Simulation summary

With PBE+U, we obtain for Eu3Co6Ga2 [Im-3m] a ΔEf of 0.0 eV/atom.